Computed values

rubidium gold tin sulfide (Rb2Au2SnS4) (space group #2), recoil-free γ-ray resonance absorption by tin-119 / r²SCAN+rVV10 / δ(Sn) relative to CaSnO3 or SnO2: 1.39 mm/s / ΔEQ(Sn): 0.35 mm/s / EFG Vzz (Sn): -3.94 ×10²¹ V/m² / quadrupole asymmetry parameter for tin: 0.73
Y5Ag (space group C2/m) / r2SCAN / yttrium 4d density of states at the Fermi energy per eV per yttrium atom: 0.94 / silver 4d density of states at the Fermi energy per eV per silver atom: 0.086
Cu2Zn intermetallic (space group #63) / r2SCAN / E_form: -0.1 eV/atom
Rb2UI5Cl (space group #107) / HSE06 / max abs(m) in U atomic spheres: 1.93 Bohr magnetons
Sr3Pd2Sn4 intermetallic (space group #12) / r2SCAN / 4d-projected electron count per Pd site in the occupied bands: 9.5 / centroid of the occupied Pd 4d PDOS (EF = 0): -2.94 eV / 5s-projected electron count per Sn site in the occupied bands: 1.6 / centroid of the occupied Sn 5s PDOS (EF = 0): -7.63 eV / 5p-projected electron count per Sn site in the occupied bands: 3.1 / centroid of the occupied Sn 5p PDOS (EF = 0): -2.58 eV
TiNiRhPt (space group Pmmm) / r2SCAN / 5d-projected electron count per Pt site in the occupied bands: 8.9 / centroid of the occupied Pt 5d PDOS (EF = 0): -4.13 eV
C7H14ClNO6 (space group #2) / HSE06 / theoretical minimum direct energy gap: 5.53 eV / theoretical band-gap energy (incl. SOC): 5.52 eV
CrMnRh6 intermetallic (space group #123) / r2SCAN / E_form: -0.2 eV/atom
ScTi2Co9 intermetallic (space group #166) / r2SCAN / ωp: 2.92 eV / Fermi velocity vF (rms): 2.07 ×10⁵ m/s / ρλ: 15.1 ×10⁻¹⁶ Ω m² / smallest principal plasma frequency: 2.90 eV / max. plasma freq.: 2.93 eV / product of bulk resistivity and mean free path (ρ0λ) along the optimal axis: 14.8 ×10⁻¹⁶ Ω m²
SrAg(SO4)2 (space group #2) / HSE06 / theoretical minimum direct energy gap: 2.15 eV
MgIn2Ga4 intermetallic (space group #65) / r2SCAN / absolute value of eQV_zz/h at the indium nucleus: 62.0 MHz / highest ν_NQR(In): 10.3 MHz
AsP (space group #11) / r²SCAN+rVV10 / imaginary part of the interband dielectric function at 3 eV: 5.4 / imaginary part of the interband dielectric function at 5 eV: 12